Calculated properties

* BiSnTi (Fddd): r2SCAN average partial charge on titanium by Bader partitioning 1.00 e, average partial charge on tin by Bader partitioning -0.53 e, average partial charge on bismuth by Bader partitioning -0.47 e
* GaLaPt (P6_3/mmc): r2SCAN VLT (10 nm film) 50 %, energy width ΔE of the hyperbolic window 0.00 eV, absorptive part ε2 of the interband dielectric function averaged from 800 to 2500 nm 35
* BHf2In (R-3m): r2SCAN ħω_p 4.71 eV, rms band velocity at the Fermi level 6.13 ×10⁵ m/s, ρ0λ product 13.8 ×10⁻¹⁶ Ω m², ħω_p,min 3.30 eV, plasma frequency along the direction where it is highest 5.28 eV, ρλ along the most favorable axis 11.1 ×10⁻¹⁶ Ω m²
* CaEuPb2 (P4/mmm): r2SCAN ratio of absorption cross-section to particle volume for a small sphere suspended in water at wavelengths of 400 to 700 nm 25 μm²/μm³, ratio of absorption cross-section to particle volume for a small sphere suspended in water at wavelengths of 700 to 1350 nm 4.8 μm²/μm³
* CoPt5 (P4/mmm): r2SCAN colour parameter L* 88, CIELAB a* (+ red, − green) 1, b* (CIELAB color) 3, chroma in the CIE L*a*b* colour space 3
* La2InGa2 (C2/m): r2SCAN average partial charge on lanthanum by Bader partitioning 1.23 e, average partial charge on indium by Bader partitioning -0.48 e, average partial charge on gallium by Bader partitioning -0.99 e
* Ru4Ta5V (P4/mmm): r2SCAN (remark: metallic, and in good metals electrons carry most of the heat) ratio of bulk to shear moduli (K/G) 2.77, longitudinal speed of sound 5.09 km s⁻¹, sound velocity vT (shear mode) 2.51 km s⁻¹, mean acoustic wave velocity 2.82 km s⁻¹, θ_Debye 335 K, theoretical minimum κL 0.90 W m⁻¹ K⁻¹
* HScSe (P-6m2): r2SCAN elastic stiffness C11 199 GPa, elastic stiffness C12 57.3 GPa, elastic stiffness C13 40.3 GPa, elastic stiffness C33 214 GPa, elastic stiffness C44 76.1 GPa
* CaLaIr4Ga4 (P4/mmm): r2SCAN Ir–Ga nearest-neighbor distance 2.46 angstrom, Ca–Ir nearest-neighbor distance 3.29 angstrom, La–Ga nearest-neighbor distance 3.31 angstrom
* Au2Sc3Y (Pmc2_1): r2SCAN volume 22.5 A^3/atom
* Ca2(OH)2IBr (Cm): HSE06 theoretical smallest direct gap 4.88 eV, theoretical band gap with SOC 4.76 eV, theoretical SOC-corrected minimum direct gap 4.76 eV
* Hf2TiAlN (P4/mmm): r2SCAN electric field gradient Vzz at N -2.25 ×10²¹ V/m², EFG asymmetry parameter η at the N site 0.00, unsigned quadrupole coupling constant (QCC) of N 1.11 MHz, highest-frequency N NQR line 0.834 MHz
* Cr2O13V4 (P2_1/c): r2SCAN+U average partial charge on chromium by Bader partitioning 1.99 e, average partial charge on vanadium by Bader partitioning 2.32 e, average partial charge on oxygen by Bader partitioning -1.02 e
* B6Fe21Mo2 (Fm-3m): r2SCAN Fe–B nearest-neighbor distance 2.11 angstrom, shortest Fe–Fe distance 2.35 angstrom, Mo–Fe nearest-neighbor distance 2.44 angstrom
* Ge3Ni4Y2Zn (P-4m2): r2SCAN formation energy -0.66 eV per atom
* F6GeNaTl (P312): r2SCAN 6s-projected electron count per Tl site in the occupied bands 1.9, mean energy of the filled thallium 6s states measured from the valence band edge -1.22 eV, 6p-projected electron count per Tl site in the occupied bands 0.3, mean energy of the filled thallium 6p states measured from the valence band edge -3.07 eV, 4s-projected electron count per Ge site in the occupied bands 0.5, mean energy of the filled germanium 4s states measured from the valence band edge -7.53 eV
* BaSr2CaAu (P4/mmm): r2SCAN unscreened Drude plasma energy 2.55 eV, minimum unscreened plasma energy over polarizations 2.49 eV, lowest-energy plasmon 4.18 eV, width Δ(ħω) of the transparency band above the plasmon 0.00 eV, plasmonic figure of merit −ε′/ε″ at 633 nm 0.56, solar absorptance αs (opaque) 39 %
* Rb2ScNpSe4 (P2/m): r2SCAN+rVV10 separation of the two highest valence bands in the VBM spin channel 0.35 eV
* KNi2(SeO4)2(OH)·H2O (Cm): HSE06 size of the largest magnetic moment inside any nickel atomic sphere 1.72 Bohr magnetons
* C2H4N12 (P2_1/c): r2SCAN+rVV10 electron DOS mass mde 11 mₑ, 300 K effective density of conduction-band states NC 8.8e+20 cm⁻³, energy difference between the first and second conduction bands 0.00 eV, mh* 19 mₑ, m*_DOS,h 22 mₑ, effective density of states in the valence band at room temperature 2.6e+21 cm⁻³
* body-centered cubic magnesium metal: r2SCAN real dielectric function ε1(633 nm) -30, imaginary part of the dielectric function at 633 nm 7.4
* AgCl6CuOs (P-31c): r2SCAN volume 21.7 A^3/atom
* Ni4Pt (Imma): r2SCAN magnitude of ms(Ni) with SOC 0.85 Bohr magnetons, magnitude of ms(Pt) with SOC 0.34 Bohr magnetons, total ms (with SOC) 3.45 μB per formula unit
* Ca2Sb2O2Se3 (C2/m): HSE06 theoretical E_gap 0.63 eV